Relaxed structures from a DFT study of these cases:
- tricarbonyl(trimethylenemethane)ruthenium adsorbed on a full inhibitor layer of pinacolborane (bound by HBpin → HBpin*; 2.2 per nm²) on bare TiN(100)
- the reaction Ru(tmm)(CO)3 → Ru(tmm)(CO)2* + CO* (Ru(tmm)(CO)3 = tricarbonyl(trimethylenemethane)ruthenium) at a full inhibitor layer of pinacolborane (bound by HBpin → HBpin*; 2.2 per nm²) on bare TiN(100)
- the reaction [C6H13BO2]* + Ru(tmm)(CO)3 → [C6H13BO2]Ru(tmm)(CO)2* + CO (Ru(tmm)(CO)3 = tricarbonyl(trimethylenemethane)ruthenium) at a full inhibitor layer of pinacolborane (bound by HBpin → HBpin*; 2.2 per nm²) on bare TiN(100)
- tricarbonyl(trimethylenemethane)ruthenium adsorbed on a full inhibitor layer of pinacolborane (bound by HBpin → HBpin*; 2.2 per nm²), less one molecule per cell, on bare TiN(100)
- the reaction Ru(tmm)(CO)3 → Ru(tmm)(CO)2* + CO* (Ru(tmm)(CO)3 = tricarbonyl(trimethylenemethane)ruthenium) at a full inhibitor layer of pinacolborane (bound by HBpin → HBpin*; 2.2 per nm²), less one molecule per cell, on bare TiN(100)
- the reaction [C6H13BO2]* + Ru(tmm)(CO)3 → [C6H13BO2]Ru(tmm)(CO)2* + CO (Ru(tmm)(CO)3 = tricarbonyl(trimethylenemethane)ruthenium) at a full inhibitor layer of pinacolborane (bound by HBpin → HBpin*; 2.2 per nm²), less one molecule per cell, on bare TiN(100)

They can include metastable forms and reference structures, such as a clean host or a free molecule. Learned potentials proposed many of the starting structures, and made any amorphous part.

A slab (B3C25H45N80O9RuTi80), relaxed in r2SCAN+rVV10 with the first 80 atoms held:
243
Lattice="13.3585 0 0 0 13.3585 0 0 0 25" pbc="T T F"
N 0 0 6
N 6.679 0 6
Ti 4.676 0.668 6
Ti 11.355 0.668 6
N 2.672 1.336 6
N 9.351 1.336 6
Ti 0.668 2.004 6
Ti 7.347 2.004 6
N 5.343 2.672 6
N 12.023 2.672 6
Ti 3.34 3.34 6
Ti 10.019 3.34 6
N 1.336 4.008 6
N 8.015 4.008 6
Ti 6.011 4.676 6
Ti 12.691 4.676 6
N 4.008 5.343 6
N 10.687 5.343 6
Ti 2.004 6.011 6
Ti 8.683 6.011 6
N 0 6.679 6
N 6.679 6.679 6
Ti 4.676 7.347 6
Ti 11.355 7.347 6
N 2.672 8.015 6
N 9.351 8.015 6
Ti 0.668 8.683 6
Ti 7.347 8.683 6
N 5.343 9.351 6
N 12.023 9.351 6
Ti 3.34 10.019 6
Ti 10.019 10.019 6
N 1.336 10.687 6
N 8.015 10.687 6
Ti 6.011 11.355 6
Ti 12.691 11.355 6
N 4.008 12.023 6
N 10.687 12.023 6
Ti 2.004 12.691 6
Ti 8.683 12.691 6
Ti 0 0 8.112
Ti 6.679 0 8.112
N 4.676 0.668 8.112
N 11.355 0.668 8.112
Ti 2.672 1.336 8.112
Ti 9.351 1.336 8.112
N 0.668 2.004 8.112
N 7.347 2.004 8.112
Ti 5.343 2.672 8.112
Ti 12.023 2.672 8.112
N 3.34 3.34 8.112
N 10.019 3.34 8.112
Ti 1.336 4.008 8.112
Ti 8.015 4.008 8.112
N 6.011 4.676 8.112
N 12.691 4.676 8.112
Ti 4.008 5.343 8.112
Ti 10.687 5.343 8.112
N 2.004 6.011 8.112
N 8.683 6.011 8.112
Ti 0 6.679 8.112
Ti 6.679 6.679 8.112
N 4.676 7.347 8.112
N 11.355 7.347 8.112
Ti 2.672 8.015 8.112
Ti 9.351 8.015 8.112
N 0.668 8.683 8.112
N 7.347 8.683 8.112
Ti 5.343 9.351 8.112
Ti 12.023 9.351 8.112
N 3.34 10.019 8.112
N 10.019 10.019 8.112
Ti 1.336 10.687 8.112
Ti 8.015 10.687 8.112
N 6.011 11.355 8.112
N 12.691 11.355 8.112
Ti 4.008 12.023 8.112
Ti 10.687 12.023 8.112
N 2.004 12.691 8.112
N 8.683 12.691 8.112
N 6.684 0 10.218
Ti 4.684 0.644 10.23
Ti 11.366 0.677 10.224
N 2.674 1.333 10.248
N 9.348 1.332 10.244
Ti 0.649 1.993 10.211
Ti 7.321 1.991 10.231
N 5.341 2.667 10.226
Ti 3.359 3.342 10.218
Ti 10.028 3.336 10.241
N 1.336 3.996 10.229
N 8.016 4.005 10.238
Ti 6.007 4.676 10.213
Ti 12.688 4.666 10.212
N 4.006 5.347 10.25
N 10.685 5.347 10.231
Ti 1.995 6.01 10.226
Ti 8.675 6.017 10.205
N -0.001 6.674 10.234
N 6.679 6.681 10.245
Ti 4.677 7.339 10.243
Ti 11.378 7.355 10.222
N 2.672 8.02 10.241
N 9.353 8.016 10.232
Ti 0.661 8.675 10.215
Ti 7.339 8.696 10.23
Ti 3.356 10.045 10.244
Ti 10.018 10.016 10.236
N 1.339 10.677 10.233
N 8.011 10.69 10.247
Ti 12.695 11.345 10.22
Ti 6.01 11.378 10.245
N 10.681 12.024 10.233
Ti 2.005 12.686 10.231
Ti 8.657 12.685 10.214
N 13.356 13.351 10.238
N 12.021 2.67 10.254
N 12.022 9.35 10.256
N 5.346 9.362 10.256
N 4.012 12.027 10.255
Ti 2.726 1.319 12.242
Ti 9.343 1.331 12.246
Ti 8.113 3.988 12.234
Ti 1.372 4.05 12.209
Ti 10.677 5.358 12.225
Ti 2.734 8.001 12.24
Ti 9.358 8.002 12.214
Ti 1.368 10.736 12.223
Ti 10.675 12.031 12.222
Ti 6.695 0.015 12.323
N 11.335 0.661 12.334
N 7.366 2.051 12.303
Ti 5.34 2.608 12.258
Ti 11.941 2.722 12.322
N 3.325 3.327 12.31
N 12.688 4.671 12.349
Ti 3.916 5.383 12.313
Ti 13.331 6.572 12.292
Ti 6.711 6.737 12.25
N 11.339 7.344 12.33
Ti 5.335 9.351 12.261
Ti 11.939 9.392 12.32
N 3.34 9.967 12.338
Ti 8.052 10.659 12.304
N 1.971 12.715 12.303
N 8.717 12.68 12.281
Ti 13.306 13.261 12.298
N 4.678 0.691 12.375
N 0.671 1.999 12.409
N 10.019 3.343 12.428
N 6.017 4.666 12.396
N 2.002 6.01 12.37
N 8.689 6.02 12.357
N 4.696 7.353 12.393
N 0.671 8.675 12.428
N 7.351 8.675 12.389
N 10.017 10.016 12.412
N 12.687 11.35 12.361
N 6.015 11.359 12.439
Ti 3.957 12.008 12.432
B 0.605 1.838 13.938
B 5.759 4.423 13.879
B 0.572 8.503 13.954
H 5.678 3.144 14.099
O 0.212 0.436 14.322
O 4.462 4.977 14.33
O 0.221 7.084 14.328
C 3.105 11.589 14.339
C 7.466 0.172 14.361
O 12.796 2.608 14.437
O 12.719 9.226 14.433
H 1.697 2.127 14.47
H 1.631 8.821 14.519
H 8.29 9.593 14.501
H 10.915 6.392 14.608
Ru 6.29 11.925 14.625
O 6.74 5.057 14.72
H 10.87 13.235 14.659
O 8.293 0.788 14.949
H 10.271 8.348 14.944
H 10.331 1.901 15.005
H 12.078 5.115 15.04
H 5.952 9.06 14.999
C 8.133 10.56 14.972
H 4.721 7.469 15.098
H 11.983 11.898 15.064
H 9.033 11.129 15.175
C 4.983 13.116 15.222
O 2.5 11.249 15.257
C 11.646 6.068 15.352
H 3.086 6.894 15.41
C 11.601 12.873 15.383
C 12.782 0.467 15.535
C 12.772 7.081 15.521
C 5.881 9.933 15.64
O 4.333 0.565 15.738
C 12.383 2.007 15.689
C 4.582 5.403 15.704
C 12.298 8.597 15.666
C 4.121 6.847 15.759
C 10.802 8.758 15.805
C 10.901 2.255 15.86
H 10.558 9.816 15.877
H 10.718 3.326 15.962
C 6.135 5.183 16.023
C 7.1 10.594 15.975
H 6.708 7.276 16.137
H 2.629 4.689 16.186
H 6.022 3.02 16.303
H 11.116 5.917 16.295
H 5.038 9.958 16.32
H 11.086 12.746 16.338
H 3.882 3.468 16.409
H 0.645 5.598 16.438
C 3.651 4.526 16.529
H 0.564 12.265 16.45
H 0.868 2.674 16.647
H 1.256 0.504 16.705
H 10.514 1.755 16.75
C 6.793 6.359 16.72
C 0.309 6.61 16.661
H 10.433 8.262 16.706
H 0.709 9.385 16.662
C 6.98 11.821 16.694
C 0.32 13.307 16.653
C 13.148 2.715 16.803
H 12.843 3.761 16.82
C 6.423 3.901 16.801
H 1.188 7.244 16.77
H 4.164 7.252 16.772
C 12.987 9.348 16.802
H 12.616 10.373 16.813
H 7.506 3.781 16.871
H 7.854 6.139 16.857
H 7.869 12.415 16.871
H 6.183 11.925 17.421
H 13.175 0.004 17.62
H 3.702 4.785 17.59
H 13.128 6.59 17.609
H 6.351 6.532 17.704
H 12.919 2.283 17.778
H 6.014 3.945 17.812
H 12.769 8.898 17.771

A slab (B3C25H45N80O9RuTi80), relaxed in r2SCAN+rVV10 with the first 80 atoms held:
243
Lattice="13.3585 0 0 0 13.3585 0 0 0 25" pbc="T T F"
N 0 0 6
N 6.679 0 6
Ti 4.676 0.668 6
Ti 11.355 0.668 6
N 2.672 1.336 6
N 9.351 1.336 6
Ti 0.668 2.004 6
Ti 7.347 2.004 6
N 5.343 2.672 6
N 12.023 2.672 6
Ti 3.34 3.34 6
Ti 10.019 3.34 6
N 1.336 4.008 6
N 8.015 4.008 6
Ti 6.011 4.676 6
Ti 12.691 4.676 6
N 4.008 5.343 6
N 10.687 5.343 6
Ti 2.004 6.011 6
Ti 8.683 6.011 6
N 0 6.679 6
N 6.679 6.679 6
Ti 4.676 7.347 6
Ti 11.355 7.347 6
N 2.672 8.015 6
N 9.351 8.015 6
Ti 0.668 8.683 6
Ti 7.347 8.683 6
N 5.343 9.351 6
N 12.023 9.351 6
Ti 3.34 10.019 6
Ti 10.019 10.019 6
N 1.336 10.687 6
N 8.015 10.687 6
Ti 6.011 11.355 6
Ti 12.691 11.355 6
N 4.008 12.023 6
N 10.687 12.023 6
Ti 2.004 12.691 6
Ti 8.683 12.691 6
Ti 0 0 8.112
Ti 6.679 0 8.112
N 4.676 0.668 8.112
N 11.355 0.668 8.112
Ti 2.672 1.336 8.112
Ti 9.351 1.336 8.112
N 0.668 2.004 8.112
N 7.347 2.004 8.112
Ti 5.343 2.672 8.112
Ti 12.023 2.672 8.112
N 3.34 3.34 8.112
N 10.019 3.34 8.112
Ti 1.336 4.008 8.112
Ti 8.015 4.008 8.112
N 6.011 4.676 8.112
N 12.691 4.676 8.112
Ti 4.008 5.343 8.112
Ti 10.687 5.343 8.112
N 2.004 6.011 8.112
N 8.683 6.011 8.112
Ti 0 6.679 8.112
Ti 6.679 6.679 8.112
N 4.676 7.347 8.112
N 11.355 7.347 8.112
Ti 2.672 8.015 8.112
Ti 9.351 8.015 8.112
N 0.668 8.683 8.112
N 7.347 8.683 8.112
Ti 5.343 9.351 8.112
Ti 12.023 9.351 8.112
N 3.34 10.019 8.112
N 10.019 10.019 8.112
Ti 1.336 10.687 8.112
Ti 8.015 10.687 8.112
N 6.011 11.355 8.112
N 12.691 11.355 8.112
Ti 4.008 12.023 8.112
Ti 10.687 12.023 8.112
N 2.004 12.691 8.112
N 8.683 12.691 8.112
N 6.686 0.007 10.223
Ti 4.698 0.657 10.207
Ti 11.371 0.67 10.217
N 2.668 1.33 10.241
N 9.348 1.33 10.24
Ti 0.647 1.999 10.217
Ti 7.329 2.001 10.239
N 5.343 2.668 10.212
N 12.015 2.666 10.238
Ti 3.353 3.342 10.221
Ti 10.017 3.339 10.237
N 1.337 3.997 10.235
Ti 6.018 4.667 10.219
Ti 12.685 4.656 10.204
N 10.683 5.347 10.227
Ti 1.992 6.014 10.235
Ti 8.672 6.005 10.21
N 0 6.675 10.225
N 6.677 6.68 10.229
Ti 4.676 7.346 10.237
Ti 11.381 7.355 10.217
N 9.354 8.016 10.23
Ti 0.668 8.696 10.245
Ti 7.335 8.694 10.226
Ti 3.325 10.023 10.249
Ti 10.026 10.021 10.238
N 1.336 10.674 10.216
Ti 12.717 11.339 10.244
Ti 6.024 11.366 10.217
N 4.009 12.02 10.248
N 10.685 12.025 10.239
Ti 1.98 12.666 10.245
Ti 8.65 12.692 10.221
N 8.015 4.005 10.262
N 4.008 5.346 10.254
N 2.668 8.016 10.256
N 5.337 9.361 10.261
N 12.025 9.351 10.263
N 8.017 10.688 10.252
N 13.356 13.353 10.251
Ti 2.714 1.302 12.226
Ti 9.344 1.333 12.232
Ti 5.312 2.596 12.239
Ti 1.386 4.039 12.224
Ti 10.674 5.357 12.219
Ti 6.694 6.748 12.222
Ti 9.361 8 12.206
Ti 10.674 12.03 12.227
N 4.676 0.68 12.33
N 11.336 0.653 12.313
N 7.369 2.04 12.298
Ti 11.921 2.72 12.307
N 3.33 3.336 12.347
Ti 8.117 4.006 12.323
N 12.683 4.66 12.336
Ti 3.95 5.378 12.269
N 8.683 6.034 12.349
Ti 13.314 6.552 12.273
N 11.34 7.343 12.319
Ti 2.727 7.993 12.273
Ti 5.306 9.345 12.302
Ti 11.955 9.395 12.322
N 3.353 10.003 12.345
Ti 8.065 10.654 12.291
Ti 1.398 10.772 12.324
N 6.016 11.355 12.314
Ti 3.993 12.041 12.281
Ti 13.32 13.282 12.319
N 10.011 3.344 12.421
N 5.999 4.66 12.392
N 2.006 5.999 12.369
N 4.69 7.351 12.395
N 0.669 8.651 12.437
N 7.355 8.676 12.361
N 10.018 10.014 12.424
N 12.674 11.359 12.368
N 2.019 12.736 12.35
N 8.703 12.689 12.351
Ti 6.7 13.348 12.391
N 0.666 2.015 12.482
B 5.962 4.266 13.868
B 0.434 1.924 14.017
H 5.514 3.06 14.02
B 0.599 8.373 13.951
O 0.148 6.971 14.282
O 0.173 0.493 14.378
O 12.464 2.542 14.375
Ru 5.87 11.593 14.411
C 6.934 0.105 14.512
O 7.303 4.249 14.481
H 10.842 6.417 14.529
H 1.733 8.499 14.471
O 12.828 9.158 14.505
H 8.113 9.577 14.543
C 1.676 10.94 14.452
H 10.115 1.065 14.561
H 5.792 8.578 14.609
H 11.036 12.686 14.642
H 1.358 2.428 14.663
O 5.134 5.135 14.664
H 7.113 6.961 14.823
C 4.382 12.641 14.825
H 10.318 8.404 14.859
H 11.898 5.047 14.968
H 8.745 6.332 15.087
C 7.726 10.439 15.082
H 9.981 2.728 15.159
C 5.476 9.46 15.16
H 12.377 11.701 15.25
O 3.632 0.025 15.316
C 11.529 6.027 15.282
C 10.402 1.744 15.366
C 11.773 12.588 15.443
C 12.68 0.448 15.543
O 7.389 0.646 15.458
C 11.91 1.851 15.521
C 7.745 6.393 15.513
C 12.715 6.961 15.479
H 8.477 11.076 15.539
H 4.509 9.367 15.642
O 1.939 11.041 15.557
C 7.206 4.988 15.731
C 12.322 8.496 15.686
C 10.829 8.758 15.756
H 10.655 9.832 15.829
C 6.499 10.233 15.816
C 5.656 4.998 16.004
H 5.594 2.81 16.13
H 10.973 5.909 16.214
H 9.939 1.361 16.277
H 0.511 5.358 16.29
H 5.373 7.121 16.35
H 7.788 6.958 16.447
H 11.22 12.448 16.375
H 4.081 3.639 16.513
C 5.166 3.686 16.617
H 9.083 4.364 16.569
C 0.248 6.379 16.573
H 10.378 8.276 16.626
C 6.071 11.35 16.59
C 12.2 2.711 16.748
H 11.645 3.644 16.665
H 1.171 6.948 16.677
H 0.73 12.667 16.687
C 0.236 0.274 16.753
H 1.01 1.04 16.775
H 13.26 2.946 16.83
H 7.769 3.206 16.812
C 8.017 4.266 16.789
C 5.172 6.168 16.835
H 0.723 9.06 16.838
C 12.997 9.127 16.9
H 12.728 10.183 16.948
H 4.093 6.079 16.98
H 6.813 12.018 17.011
H 5.121 11.295 17.109
H 13.096 6.349 17.537
H 13.03 0.309 17.685
H 11.879 2.211 17.663
H 5.414 3.642 17.679
H 7.835 4.702 17.774
H 5.647 6.165 17.819
H 12.669 8.649 17.824

A slab (B3C18H39N80O6Ti80), relaxed in r2SCAN+rVV10 with the first 80 atoms held:
226
Lattice="13.3585 0 0 0 13.3585 0 0 0 25" pbc="T T F"
N 0 0 6
N 6.679 0 6
Ti 4.676 0.668 6
Ti 11.355 0.668 6
N 2.672 1.336 6
N 9.351 1.336 6
Ti 0.668 2.004 6
Ti 7.347 2.004 6
N 5.343 2.672 6
N 12.023 2.672 6
Ti 3.34 3.34 6
Ti 10.019 3.34 6
N 1.336 4.008 6
N 8.015 4.008 6
Ti 6.011 4.676 6
Ti 12.691 4.676 6
N 4.008 5.343 6
N 10.687 5.343 6
Ti 2.004 6.011 6
Ti 8.683 6.011 6
N 0 6.679 6
N 6.679 6.679 6
Ti 4.676 7.347 6
Ti 11.355 7.347 6
N 2.672 8.015 6
N 9.351 8.015 6
Ti 0.668 8.683 6
Ti 7.347 8.683 6
N 5.343 9.351 6
N 12.023 9.351 6
Ti 3.34 10.019 6
Ti 10.019 10.019 6
N 1.336 10.687 6
N 8.015 10.687 6
Ti 6.011 11.355 6
Ti 12.691 11.355 6
N 4.008 12.023 6
N 10.687 12.023 6
Ti 2.004 12.691 6
Ti 8.683 12.691 6
Ti 0 0 8.112
Ti 6.679 0 8.112
N 4.676 0.668 8.112
N 11.355 0.668 8.112
Ti 2.672 1.336 8.112
Ti 9.351 1.336 8.112
N 0.668 2.004 8.112
N 7.347 2.004 8.112
Ti 5.343 2.672 8.112
Ti 12.023 2.672 8.112
N 3.34 3.34 8.112
N 10.019 3.34 8.112
Ti 1.336 4.008 8.112
Ti 8.015 4.008 8.112
N 6.011 4.676 8.112
N 12.691 4.676 8.112
Ti 4.008 5.343 8.112
Ti 10.687 5.343 8.112
N 2.004 6.011 8.112
N 8.683 6.011 8.112
Ti 0 6.679 8.112
Ti 6.679 6.679 8.112
N 4.676 7.347 8.112
N 11.355 7.347 8.112
Ti 2.672 8.015 8.112
Ti 9.351 8.015 8.112
N 0.668 8.683 8.112
N 7.347 8.683 8.112
Ti 5.343 9.351 8.112
Ti 12.023 9.351 8.112
N 3.34 10.019 8.112
N 10.019 10.019 8.112
Ti 1.336 10.687 8.112
Ti 8.015 10.687 8.112
N 6.011 11.355 8.112
N 12.691 11.355 8.112
Ti 4.008 12.023 8.112
Ti 10.687 12.023 8.112
N 2.004 12.691 8.112
N 8.683 12.691 8.112
N 6.683 -0.001 10.235
Ti 4.678 0.677 10.225
Ti 11.379 0.675 10.221
N 2.667 1.336 10.239
N 9.351 1.336 10.233
Ti 0.656 2 10.22
Ti 7.329 2.015 10.222
N 5.343 2.673 10.218
N 12.023 2.673 10.249
Ti 3.36 3.345 10.229
Ti 10.025 3.338 10.24
N 1.339 4.002 10.239
N 8.015 4.008 10.247
Ti 6.007 4.667 10.238
Ti 12.69 4.669 10.217
N 10.685 5.348 10.232
Ti 1.999 6.014 10.241
Ti 8.673 6.008 10.221
N 0 6.677 10.241
N 6.678 6.674 10.23
Ti 4.677 7.333 10.235
Ti 11.374 7.358 10.222
N 2.668 8.016 10.242
N 9.353 8.015 10.229
Ti 0.654 8.681 10.224
Ti 7.342 8.678 10.216
N 5.343 9.352 10.231
N 12.022 9.352 10.25
Ti 3.338 10.013 10.21
Ti 10.032 10.017 10.223
N 1.335 10.68 10.237
N 8.019 10.688 10.233
Ti 12.69 11.348 10.23
Ti 6.018 11.357 10.201
N 4.007 12.023 10.232
N 10.685 12.027 10.231
Ti 1.983 12.691 10.226
Ti 8.684 12.695 10.207
N 0 13.355 10.243
N 4.008 5.345 10.26
Ti 2.729 1.298 12.23
Ti 9.338 1.321 12.219
Ti 1.382 4.053 12.226
Ti 10.68 5.365 12.226
Ti 6.706 6.754 12.235
Ti 2.737 8.002 12.236
Ti 9.351 8.013 12.211
Ti 5.339 9.38 12.217
Ti 1.39 10.743 12.227
Ti 8.027 10.681 12.223
Ti 4.024 12.03 12.219
Ti 10.668 12.033 12.223
Ti 6.682 13.343 12.227
N 11.336 0.663 12.322
Ti 5.335 2.591 12.258
Ti 11.93 2.725 12.313
N 3.33 3.327 12.331
Ti 8.105 4 12.253
Ti 3.935 5.387 12.322
Ti 13.336 6.585 12.301
N 11.337 7.353 12.32
Ti 11.934 9.402 12.312
Ti 13.319 13.268 12.301
N 4.688 0.647 12.408
N 7.363 1.995 12.358
N 10.013 3.342 12.421
N 12.689 4.675 12.354
N 2.008 6.018 12.393
N 8.684 6.028 12.375
N 4.696 7.372 12.377
N 7.35 8.7 12.378
N 3.348 10.024 12.374
N 10.002 10.026 12.4
N 6.019 11.353 12.377
N 12.689 11.356 12.364
N 2.023 12.685 12.366
N 8.678 12.694 12.385
N 0.679 2.007 12.471
N 6.033 4.649 12.453
N 0.677 8.693 12.486
B 5.751 4.323 13.939
B 0.496 1.879 13.995
B 0.485 8.55 14.008
H 5.469 3.067 14.085
O 0.17 0.45 14.35
O 12.58 2.556 14.411
O 4.575 5.1 14.378
O 0.151 7.119 14.362
O 12.57 9.23 14.421
H 10.84 6.316 14.509
H 6.292 7.298 14.455
H 10.89 12.967 14.547
H 1.48 2.285 14.632
H 10.112 8.199 14.746
H 1.469 8.945 14.652
H 10.131 1.471 14.759
O 6.805 4.603 14.888
H 12.032 5.08 14.991
H 12.102 11.758 15.036
H 7.91 6.882 15.093
C 11.554 6.019 15.281
C 6.85 6.959 15.337
H 4.321 7.562 15.298
C 11.613 12.693 15.318
C 12.673 0.414 15.505
C 12.629 7.08 15.498
C 12.091 1.903 15.6
C 10.574 1.987 15.613
H 10.264 3.032 15.566
C 12.072 8.577 15.605
C 10.557 8.684 15.616
H 10.268 9.736 15.593
C 4.783 5.49 15.746
C 6.352 5.601 15.814
H 2.96 6.598 15.864
C 4.028 6.78 15.998
H 6.716 7.742 16.088
H 10.988 5.852 16.201
H 11.06 12.535 16.247
H 4.78 3.438 16.443
H 3.189 4.204 16.364
H 10.169 1.544 16.524
H 0.516 5.649 16.482
H 10.138 8.224 16.514
H 0.589 12.366 16.484
C 4.238 4.367 16.622
C 0.2 0.008 16.681
H 0.357 2.781 16.749
C 0.118 6.644 16.691
H 1.046 0.684 16.792
C 12.631 2.682 16.798
H 12.197 3.682 16.794
C 12.626 9.337 16.809
H 0.353 9.414 16.761
H 12.214 10.346 16.81
H 0.956 7.32 16.851
H 4.192 7.136 17.018
H 8.026 5.423 17.14
C 6.942 5.294 17.18
H 6.73 4.269 17.476
H 12.886 6.59 17.608
H 12.999 13.339 17.618
H 12.365 2.201 17.74
H 4.304 4.618 17.682
H 12.348 8.855 17.747
H 6.545 5.974 17.938
